First-principles data

r2SCAN-L gives CuAlTe2 (copper aluminium ditelluride) (R3m, #160) (+1.5% uniaxial strain parallel to [1-100]) a volume of 27.8 Å³ per atom. PBEsol predicts that LaLuS2 (R3m, #160) has an elastic constant C33 of 156.2 GPa, an elastic constant C44 of 71.73 GPa, a Drude plasma energy (mean over directions) of 2.740 eV, a Drude plasma energy (in the basal plane) of 3.032 eV, a Drude plasma energy (along c) of 2.037 eV and a resistivity times mean free path, ρλ (mean over directions) of 33.36 10⁻¹⁶ Ω m². AM05 gives MgLa4Ga (P4/mmm) a formation energy of -0.20 eV per atom. HISS predicts that Fr2AgSbBr2Cl4 (I4/mmm, #139) has a computed band gap of 2.27 eV. r²SCAN predicts that Mg2CdZnTe4 (R3m, #160) has a mean electron effective mass of 0.15 electron masses. PBE0+SOC predicts that Ca3SnF2 (Cmcm, #63) (-0.8% (001) biaxial strain) has a computed smallest direct gap of 2.003 eV. r2SCAN+D3(BJ) gives HfZrSnS6 (R3, #146) a volume of 22.9 Å³ per atom. SG4 predicts that AgAlTe2 (silver aluminum ditelluride) (P-4m2, #115) has an elastic Debye temperature of 180.8 K.